First-principles data

crystal	symmetry	method	remark	formation energy [eV/atom]
hexagonal HfNbN2	#194	optPBE-vdW	-	-1.5
trigonal LuAlWO6	#149	DFT-LDA	doubtful: it includes the strain energy of another functional's geometry	-3.2
Ba2YLuO5	P1	HSE	-	-3.2
tetragonal La2Lu4CuAg	#107	AM05	doubtful: it includes the strain energy of another functional's geometry	0.0
monoclinic Na2CN2	#12	HSE	-	-0.5
cubic Ba2SiGeO6	#225	GGA-PBEsol	-	-2.5
tetragonal AgZnAsO4	#82	r²SCAN	-	-1.2
orthorhombic V3NbN4	#25	r²SCAN	-	-1.3
tetragonal ZrCu6Al	#123	r²SCAN	-	-0.1
trigonal Ta2WSnS8	#156	HSE	doubtful: it includes the strain energy of another functional's geometry	-0.8
trigonal Ta4W2Ru3	#164	HSE	doubtful: it includes the strain energy of another functional's geometry	-0.2
trigonal WVSi2C4	#156	RPA@r2SCAN	-	0.1
cubic Zr2WAu	#225	MS-B86bl	-	-0.2
hexagonal TaAg3	#187	RPA@r2SCAN	-	0.2
tetragonal HfPt2B2	#139	BEEF-vdW	-	-0.5
orthorhombic NiPdAgIn	#47	RPA@r2SCAN	-	-0.2
monoclinic TiB3	#12	GGA-PBEsol	-	-0.6
trigonal Fr2HfF6	#164	LDA+SOC	doubtful: it includes the strain energy of another functional's geometry	-3.6
orthorhombic YAgTe2	#25	r²SCAN	-	-1.0
tetragonal Cs2CdGeS4	#82	HSE	-	-1.0
Ti2NSb	R3m	HSE	-	-1.1
trigonal Hf2Ta3NbC6	#164	GGA-PBEsol	-	-0.8
VGa	Cmcm	r²SCAN	-	-0.2
tetragonal BaIn2Sb	#99	SCAN+rVV10	-	-0.6